The (100) surface of FeCoB2 [Pmn21] (4.5 Å film) was studied in WC, where its density of states within about 0.2 eV of the Fermi energy equals 0.652 states/eV per atom, its DOS spin polarization near E_F equals -30.80 % and its maximum site-projected spin moment equals 2.070 μ_B.